Calculated properties

With r2SCAN+rVV10, we obtain for HfGeS in P4/nmm (anion: S) a reaction energy for hydrolysis to H2S of -1.49 eV per H₂O.

With HSE06+D3, we obtain for SnS in Pnma (anion: S) a reaction energy for hydrolysis to H2S of 0.42 eV per H₂O.